Simulation summary

Q: What does r2SCAN+rVV10 give for the etch step (*O)3Si(OH) + HF(g) + H2O(g) → (*O)3SiF + H2O(g) + H2O(g) (HF replacing OH, with H2O as the proton's relay) on α-quartz SiO2(10-10) with 7.6 vicinal silanols per nm² (1.31 nm² cell)?
A: The highest occupied level of the slab (before the step, relative to vacuum) is -8.50 eV, the lowest unoccupied level of the slab (before the step, relative to vacuum) is -2.06 eV, the highest occupied level of the slab (after the step, with any gaseous product gone, relative to vacuum) is -8.35 eV and the lowest unoccupied level of the slab (after the step, with any gaseous product gone, relative to vacuum) is -2.05 eV.